Computed values

Si(001) with an overlayer of SiO2, Si atom (bonded to 3 O at 1.62 to 1.64 Å and 1 Si at 2.57 Å; 1.3 Å from the defect's centre; 1.2 Å into the amorphous SiO2 from the interface) at an O vacancy (charge 0; 0.5 Å into the amorphous SiO2 from the interface) in a stack by HSE06 ΔSCF (remark: atoms' shifts narrowly missed their lab check; one small model of the interface; the frozen core made Si's shifts 12% too large in test molecules) → Si 2p CLS vs. the same atom with the defect absent -0.86 eV
TaIr in Pmma, structure optimized with r2SCAN, axes chosen so that a > c > b by LAK → ballistic conductance per unit area across the (111) plane 0.963 ×10¹⁵ S/m²
platinum silicide in Pnma, single Pt self-diffusion hop by the vacancy mechanism, migration path of 2.87 Å, initial-to-final site vector (-0.5, 0, 0.12) in crystal coordinates by LAK + a wind-force scattering model (remark: the same calculation in r2SCAN missed its lab check; the crystal distorts easily, so it may depend on the cell; its sign is often wrong in transition metals) → wind effective valence times resistivity, K, with the current parallel to the atomic jump (negative sign for a wind force along the electron flow) -455 uOhm cm
2H-tungsten diselenide, Ru interstitial defect, each chemical potential set to the energy per atom of the pure element by HSE06 (remark: a lower state may be missing; a hybrid suits this metal reservoir poorly; not checked against measurements) → ΔH_f (E_F = E_VBM + E_g/2) 3.46 eV, preferred defect charge q with the electron chemical potential at mid-gap 0.00 e, E_f(q = +2, E_F = E_VBM) 2.56 eV, E_f(q = +1, E_F = E_VBM) 2.83 eV, E_f(q = 0, E_F = E_VBM) 3.46 eV, E_f(q = -1, E_F = E_VBM) 4.54 eV